{"compound": "GaZnNb₄C₂", "space_group": "P6̄m2, #187", "method": "SevenNet-0 (machine-learned potential)", "bulk modulus [GPa]": 146}
{"compound": "AgHfSc₂", "space_group": "P4/mmm, #123", "method": "MACE-MPA-0 (machine-learned potential)", "bulk modulus [GPa]": 74}
{"compound": "Ti2AgCuAl2", "space_group": "P-6m2", "method": "DFT (PBEsol)", "bulk modulus [GPa]": 127}
{"compound": "ordered Mg₀.₂₅Hg₀.₇₅Te", "space_group": "I4̄2m, #121", "method": "DFT (r2SCAN)", "bulk modulus [GPa]": 39}
{"compound": "ordered Ga₀.₈In₀.₂As", "space_group": "I4̄m2, #119", "method": "GFN1-xTB (tight binding)", "bulk modulus [GPa]": 59}
{"compound": "CuAl2Se4", "space_group": "I-42m", "method": "PET-OMAD-S (machine-learned potential)", "bulk modulus [GPa]": 41}
{"compound": "CdMg₃TeS₃", "space_group": "R3m, #160", "method": "DFT (PBEsol)", "bulk modulus [GPa]": 52}
{"compound": "CuPd₃", "space_group": "Pmm2, #25", "method": "DFT (r2SCAN)", "bulk modulus [GPa]": 177}
{"compound": "HfZrCO", "space_group": "P4/mmm", "method": "DFT (PBEsol)", "bulk modulus [GPa]": 244}
{"compound": "AlAgAu₂", "space_group": "R3̄m, #166", "method": "DFT (PBEsol)", "bulk modulus [GPa]": 127}
{"compound": "FeRhSrB₂", "space_group": "I4̄m2, #119", "method": "SevenNet-l3i5 (machine-learned potential)", "bulk modulus [GPa]": 83}
{"compound": "AlGa₂PAs₂", "space_group": "P3m1, #156", "method": "hybrid DFT (HSE06)", "bulk modulus [GPa]": 79}